| compound | system | method | workfunction [eV] | measured |
|---|---|---|---|---|
| (11-20)-oriented WC-type NbN surface | t_film = 7.4 Å | r2SCAN meta-GGA | 4.1 | NbN (phase not stated): work function 3.92 eV |
| (001)-oriented FeB-type HfSi surface | t_film = 15.6 Å | GGA-PBEsol | 4.1 | - |